DFT results

| formula | system | method | remark | transition level above valence band of amorphous InGaZnO4 (+2/+1) [eV] | transition level above valence band of amorphous InGaZnO4 (0/-1) [eV] |
|---|---|---|---|---|---|
| C_O near the interface of an a-SiO₂ layer on a-InGaZnO₄ (model #2) | 6.6 Å into the amorphous InGaZnO4 from interface 1 | HSE06 | one site in one model; one charge is only metastable; the glass itself may hold the carrier; includes a wider rearrangement of the stack; this method missed its lab check | 2.82 | 2.84 |